First-principles data

Formula  Symmetry  System  Theory  Remark  Result
MgAg8In2  C2/m  (100) surface, 7.2 Å film  PBEsol  -  calculated band gap 0.00 eV
PdAg  P-6m2  neutral Ag-on-Pd antisite, 36-atom cell  r²SCAN  -  density of states within about 0.4 eV of the Fermi level 0.433 states/eV per atom
Cs2MgI4  I4/mmm  (100) surface, 11.6 Å film  PBEsol  -  surface energy 0.12 J/m2
MAX-phase Ti2AlN  -  -  LDA  -  density of states within about 0.4 eV of the Fermi level 0.452 states/eV per atom
Fe2 Mo1 V5  I4/mmm, No. 139  Cr incorporated on the Mo sublattice (Cr_Mo), 1 in 4  r²SCAN  -  density of states within about 0.4 eV of the Fermi level 0.653 states/eV per atom
Co1 Ti4 Zr1  P4/mmm, No. 123  W incorporated on the Zr sublattice (W_Zr), 1 in 4  PBEsol  -  lattice constant a 2.944 Å; lattice constant c 10.94 Å; mean distance from the doped site to its 12 nearest neighbours 2.953 Å; change in volume per atom -2.082 %
gamma-vanadium dihydride  -  Mo incorporated on the vanadium sublattice (Mo_V), 1 in 16  AM05  -  density of states within about 0.4 eV of the Fermi level 0.510 states/eV per atom
Ga4 Si1 Sr2 Zn3  P-4m2, No. 115  neutral Ga vacancy (V_Ga) (site 1 of 3), 30-atom cell, from the pure elements  r²SCAN  -  defect formation energy 1.22 eV
Ti2Ru  I4/mmm  (100) surface, 4.6 Å film  vdW-DF-cx  -  work function 3.18 eV
Bi2 Pd1(110)  Fm-3m, No. 225  7.2 Å film  HSE06  doubtful: it includes the strain energy of another functional's geometry  surface energy 0.50 J/m2
Ge1 Mg2 O6 Si1  Cc, No. 9  -  PBEsol  -  mean electron mass 0.41 m_e
MnPdS2  R-3m  (11-20) surface, 7.8 Å film  PBEsol  -  calculated band gap 0.00 eV
Co2 Fe1 Mn2 Ni7  P4mm, No. 99  -  PBEsol  -  density of states within about 0.4 eV of the Fermi level 1.139 states/eV per atom; spin polarisation near the Fermi level 5.26 %; largest spin moment on one atom 3.056 μB
Ce2 N2 Se1(10-11)  P-3m1, No. 164  12.1 Å film  HSE06  -  ionization energy 2.92 eV
Sb1 Sc4 Te3  Cmmm, No. 65  Bi incorporated on the Sb sublattice (Bi_Sb), 1 in 4  BEEF-vdW  -  density of states within about 0.4 eV of the Fermi level 0.747 states/eV per atom
MgCdTe2  Pmc21  (110) surface, 7.9 Å film  HSE06  -  mean distance to the nearest neighbour 2.737 Å; distance between the film's outermost nuclei 5.888 Å; shortest distance between two atoms 2.681 Å
Cu1 K2 Nb1 Se4(100)  Fddd, No. 70  4.3 Å film  r2SCAN+D3(BJ)-ATM  doubtful: it includes the strain energy of another functional's geometry  surface energy 1.03 J/m2
Ga1 Mg5 Sn1  P4/mmm, No. 123  neutral Ga-on-Sn antisite defect (Ga_Sn), 28-atom cell, from the pure elements  rMS-RPBEl  doubtful: it includes the strain energy of another functional's geometry  defect formation energy 0.22 eV
CaPd2Sb  Pnma  Zr substituting for Ca, 1 in 8  r2SCAN+SOC  doubtful: it includes the strain energy of another functional's geometry  substitution energy 0.89 eV
Rh7 Sb6 Yb4  Im-3m, No. 229  Ag incorporated on the Rh sublattice (Ag_Rh) (6-fold site), 1 in 14  r2SCAN+rVV10  -  density of states within about 0.4 eV of the Fermi level 3.768 states/eV per atom
Rb2ZrCl4Br2  C2/m  In substituting for Zr, 1 in 4  AM05  doubtful: the moment doesn't fit the electron count, so bands are partly filled on this k-mesh  net spin moment of the cell 0.842 μB; largest spin moment on one atom 0.137 μB
Co2 Ni1 Y3  P4/mmm, No. 123  -  r²SCAN  -  net moment 0.19 μB/atom
Cd1 O8 Sn2 Zn3  R-3m, No. 166  neutral Zn-on-Sn antisite defect (Zn_Sn), 28-atom cell, from the pure elements  r²SCAN  -  defect formation energy 3.54 eV
Cu1 Mg1 Zr4  P4/mmm, No. 123  Ca incorporated on the Mg sublattice (Ca_Mg), 1 in 4  HSE06  -  density of states within about 0.4 eV of the Fermi level 0.582 states/eV per atom